DFT results

With HSE12s, we obtain for the La-Pt-Sn compound La5Pt2Sn (#69) a near-Fermi-level density of states (DOS, window half-width ≈ 0.4 eV) of 0.814 states/eV per atom.

With SG4, we obtain for BiSbSc2 (#194) a near-Fermi-level density of states (DOS, window half-width ≈ 0.4 eV) of 0.306 states/eV per atom.

With r2SCAN meta-GGA, we obtain for aluminum vanadium oxide (AlV3O6) (#8) a near-Fermi-level density of states (DOS, window half-width ≈ 0.4 eV) of 0.329 states/eV per atom, a spin polarisation near the Fermi level of 99.85 % and a highest spin moment of any atom of 1.950 Bohr magnetons.

With vdW-DF3-opt2, we obtain for a neutral native Ge interstitial (Ge(i)) in vanadium germanide (V10Ge7) (#162) (34-atom cell) a near-Fermi-level density of states (DOS, window half-width ≈ 0.4 eV) of 0.845 states/eV per atom.

With DFT (PBEsol), we obtain for vanadium at the Mn position in molybdenum manganese indium carbide (MoMnInC) (#164) (1 in 8) a near-Fermi-level density of states (DOS, window half-width ≈ 0.4 eV) of 0.613 states/eV per atom, a spin polarisation near the Fermi level of -11.91 %, a total spin moment m_s of the cell of 14.47 Bohr magnetons and a highest spin moment of any atom of 2.020 Bohr magnetons.

Calculations on AgAs8La4Ni6Pd (#121) with DFT (PBEsol) (remark: doubtful: the average over energy may be far from the value at the Fermi level itself, and can even change the other way) yield a near-Fermi-level density of states (DOS, window half-width ≈ 0.4 eV) of 0.451 states/eV per atom.

With HSE06 hybrid DFT, we obtain for NbNi3 (R-3m) a near-Fermi-level density of states (DOS, window half-width ≈ 0.4 eV) of 0.401 states/eV per atom.

Calculations on platinum palladium indium germanide (PtPd4InGe) (#123) with r2SCAN meta-GGA yield a near-Fermi-level density of states (DOS, window half-width ≈ 0.4 eV) of 0.428 states/eV per atom.

With DFT (PBEsol), we obtain for Be at the Ge position (Be(Ge)) (site 1 of 2) in platinum germanide (Pt2Ge) (#157) (1 in 9) a near-Fermi-level density of states (DOS, window half-width ≈ 0.4 eV) of 0.340 states/eV per atom.

Calculations on Sn at the Al position (Sn(Al)) (site 2 of 2) in Al2As3B3Sb2 (#5) (1 in 10) with DFT (PBEsol) (remark: doubtful: it relaxed to a cell whose proportions differ from the given one's by over 8%) yield a near-Fermi-level density of states (DOS, window half-width ≈ 0.4 eV) of 0.220 states/eV per atom.

Calculations on a neutral Te vacancy defect (Vac(Te)) in BTeZr2 (#194) (32-atom cell) with r2SCAN meta-GGA yield a near-Fermi-level density of states (DOS, window half-width ≈ 0.4 eV) of 0.484 states/eV per atom.

Calculations on Zn substituting for Al in Ti8Al2CN5 (P-3m1) (16.7% Zn) with HSE06 hybrid DFT yield a near-Fermi-level density of states (DOS, window half-width ≈ 0.4 eV) of 0.273 states/eV per atom.